First-principles data

formula & space group & system & functional & energy of formation [eV] \\
\hline
Al$_4$Co$_5$Mn & P4/mmm & neutral vacancy on the Co sublattice (V$_{Co}$) (site 1 of 3), vs. pure elements, 40 atoms/cell & r2SCAN+rVV10 & 1.50 \\
Sr8Sb5Te & I-4 & neutral Sb vacancy (site 2 of 2), 28-atom cell, from the pure elements & r2SCAN & 1.75 \\